amorphous indium gallium zinc oxide with an atomic ratio of In:Ga:Zn = 3:1:1, O atom (bonded to 3 In; 2.97 Å from the defect) at an O vacancy holding one H (charge +1; as H on metal; the missing O was bonded to 1 In and 2 Ga; nearest metals Ga at 1.9 Å, Ga at 2.2 Å, In at 2.8 Å, In at 3.4 Å and In at 3.5 Å) by r2SCAN meta-GGA (remark: such values missed their lab check; a learned potential made the glass) → quadrupole coupling C_Q of ¹⁷O 4.46 MHz, field-gradient asymmetry η 0.29
amorphous In-Zn oxide (In:Zn = 1:1), O atom (bonded to 2 In and 2 Zn at 1.99 to 2.20 Å), defect-free, quenched sample 6 by r2SCAN meta-GGA (remark: such values missed their lab check; a learned potential made the glass) → quadrupole coupling C_Q of ¹⁷O 1.80 MHz, field-gradient asymmetry η 0.58